At the B3LYP level, tetragonal Zn8Be8Ge15RuN32 [P-4] shows a ΔHf of -0.33 eV/atom.

According to r²SCAN, triclinic K4Na2LiAl3Ge2O12 [P1] has a ΔHf of -2.36 eV/atom.

According to r²SCAN, monoclinic Ni4TaW3O16 [P2] has a ΔHf of -2.03 eV/atom.

According to r²SCAN+U, orthorhombic Ho2Mn2O7 [Imm2] has a ΔHf of -2.88 eV/atom.